{"formula": "KGeSe₃", "sg": "P1̄", "xc": "r2SCAN+rVV10", "calculated energy gap [eV]": 1.60}
{"formula": "TaMoC", "sg": "P4/nmm", "xc": "r2SCAN", "Ta 5d orbital occupancy per atom": 3.7, "Mo 4d orbital occupancy per atom": 5.2, "E_F-referenced center of mass of the occupied Mo 4d partial DOS [eV]": -2.76, "C 2p orbital occupancy per atom": 3.3, "E_F-referenced center of mass of the occupied C 2p partial DOS [eV]": -4.95}
{"formula": "Ca₂Pt₂InSn₃", "sg": "Cm", "xc": "r2SCAN", "mean interband ε″ (800–2500 nm)": 26}
{"formula": "Ni(NO₃)₂", "sg": "Pa3̄", "xc": "r2SCAN+U", "Ni 3d orbital occupancy per atom": 8.2, "nickel 3d band centre (filled states only, valence band top at zero) [eV]": -2.80, "N 2p orbital occupancy per atom": 1.8, "nitrogen 2p band centre (filled states only, valence band top at zero) [eV]": -8.11, "O 2p orbital occupancy per atom": 4.5, "oxygen 2p band centre (filled states only, valence band top at zero) [eV]": -3.62}
{"formula": "Tl₂V₈O₂₁", "sg": "C2/m", "xc": "r2SCAN", "energy separation ΔE to the next valence band [eV]": 0.04}
{"formula": "CsPt₄O₈", "sg": "R3̄m", "xc": "r2SCAN", "DOS at E_F with SOC [per eV per atom]": 0.54}
{"formula": "CsHg₂MnI₈", "sg": "P1̄", "xc": "r2SCAN+U+rVV10", "ρλ along the worst axis [×10⁻¹⁶ Ω m²]": 357, "transport spin polarization [%]": 81}
{"formula": "Cd₂TeSe", "sg": "I4̄2d", "xc": "r2SCAN+rVV10", "elastic stiffness C11 [GPa]": 58.5, "elastic stiffness C12 [GPa]": 42.5, "elastic stiffness C13 [GPa]": 42.7, "elastic stiffness C33 [GPa]": 58.8, "elastic stiffness C44 [GPa]": 20.7, "elastic stiffness C66 [GPa]": 20.1}
{"formula": "MgMnSc4S8", "sg": "R3m", "xc": "r2SCAN", "max. atomic-sphere spin moment m_s [μ_B]": 4.33}
{"formula": "ScAu8Zn4", "sg": "I4/mmm", "xc": "r2SCAN", "V_zz(Sc) [×10²¹ V/m²]": 3.18, "η_Q(Sc)": 0.00, "Sc NQCC (absolute value) [MHz]": 16.9, "highest NQR transition frequency for Sc [MHz]": 3.63, "V_zz(Zn) [×10²¹ V/m²]": 2.73, "η_Q(Zn)": 0.44}
{"formula": "Sc6AsTe3S2", "sg": "C2/m", "xc": "r2SCAN", "N(E_F) [per eV per atom]": 0.44}
{"formula": "Pd3Pt2Sn2", "sg": "C2/m", "xc": "r2SCAN", "R at λ = 450 nm [%]": 48, "R at λ = 550 nm [%]": 54, "R at λ = 633 nm [%]": 58, "R at λ = 650 nm [%]": 59}